Calculated properties

Heusler AlMnPd2 by r2SCAN → R at λ = 450 nm 40 %, R at λ = 550 nm 47 %, R at λ = 633 nm 58 %, R at λ = 650 nm 62 %